DFT results

formula, space group, system, method, remark, result
Sc3VN4 (scandium vanadium nitride), #65, -, AM05, -, electronic density of states near the Fermi level (within about 0.2 eV) 0.415 states/eV per atom; spin polarization near the Fermi level 37.65 %; largest atomic spin magnetic moment 0.704 μ_B
Mg-Hf-In compound MgHf2In, #225, -, r2SCAN-L, -, electronic density of states near the Fermi level (within about 0.2 eV) 0.767 states/eV per atom; Fermi velocity averaged over the Fermi surface 3.520 10⁵ m/s
CaCuBN, #129, -, DFT-PBEsol, -, density 4.451 g/cc; average nearest-neighbor distance 1.837 Å; a 3.499 Å; unit-cell edge length c 7.829 Å; mean distance between the copper site and the 4 closest atoms 2.216 Å
CaMnF6, R-3, "-4.5% uniaxial strain along [0001], other dimensions held", DFT-HSE06, -, lowest optical phonon frequency at Γ (imaginary shown as negative) 72.22 cm-1
SrV2O6 (strontium vanadium oxide), #12, -, DFT-HSE06, -, calculated band gap Eg 4.52 eV
Sr2N2Cl, #15, -, DFT-r2SCAN, -, calculated band gap Eg 0.00 eV
SrLaAuSTe2, #63, -, DFT-PBEsol, doubtful, static k value 18.4
KInMo2O8, P-3m1, -, DFT-r2SCAN, -, lowest optical phonon frequency at Γ (imaginary shown as negative) 29.67 cm-1; direction-averaged optical dielectric constant 2.949; long-wavelength refractive index n∞ averaged over polarisation directions 1.717; birefringence (ne − no) -0.056